{"formula": "monoclinic Lu2Sc3GaN6", "sg": "Pm, no. 6", "xc": "WC", "computed minimum vertical band gap [eV]": 0.155}